Ca2VO3 (P-3m1) by Meep, on r2SCAN+U with the gap of HSE06 => WGP extinction ratio at 193 nm 10.3 dB, TM transmittance of the wire-grid polarizer at 193 nm 52 %
K2Pt(CN)4 (Pccn, no. 56) by Boltzmann equation in r2SCAN (remark: relaxed again to a c axis 6% shorter than its try's) => average phonon linewidth-to-frequency ratio at 300 K from the Boltzmann transport equation with r2SCAN 25.87 %
Pd3Zn (P4/mmm, no. 123) by r2SCAN, from the optical spectrum => plasma frequency of the conduction electrons 5.95 eV
KCaSiO3(OH) (P21, no. 4) by r2SCANh => net spin moment 0.00 Bohr magnetons per atom
ZnTe, temperature: 300, grain: 20, mass of: Zn, mass: 24.3 by Boltzmann equation in r2SCAN+rVV10, with Zn's mass set to 24.3 => direction-averaged κL (20 nm grains, 300 K, r²SCAN phonon BTE, one element's mass changed) 4.27 W/(m·K)
LuIr7 (Fm-3m) by r2SCAN, from the optical spectrum => plasma frequency of the conduction electrons 7.32 eV
NbSi (Pnma, no. 62) by r2SCAN => ΔEf -0.59 eV atom⁻¹
Nb4H3Se2S6 (P63/mmc), (0001) surface by r2SCAN+rVV10 => work function 5.96 eV
PtGeSe (Pca21, no. 29) by Boltzmann equation in r2SCAN+rVV10 => r2SCAN BTE coherent share of κ_lat at 300 K 0.40 %, ratio of largest to smallest principal lattice thermal conductivity at 300 K from the phonon Boltzmann equation at the r²SCAN level 1.36, smallest principal value of the lattice thermal conductivity tensor at 300 K from the Boltzmann transport equation with r²SCAN 14.14 W/(m·K), average phonon linewidth-to-frequency ratio at 300 K from the Boltzmann transport equation with r2SCAN 0.29 %, BTE-calculated mean phonon thermal conductivity κph at 300 K using the r²SCAN functional 16.97 W/(m·K)
Er4BSe3 (Cmmm) by r2SCAN => volume per atom 22.1 Å³/atom
BiNiO4 (I41md, no. 109) by Boltzmann equation in r2SCAN+U (remark: without scattering by spins) => κL,max/κL,min at 300 K from the r²SCAN+U phonon BTE 1.56, r2SCAN+U BTE phonon thermal conductivity κph in the direction of poorest heat conduction at 300 K 6.53 W/(m·K), mean phonon thermal conductivity κph at 300 K calculated using r2SCAN with a Hubbard U correction 7.74 W/(m·K)
Zr10Sn3Bi3 (P-62m) by r2SCAN+rVV10 => volume per atom 23.0 Å³/atom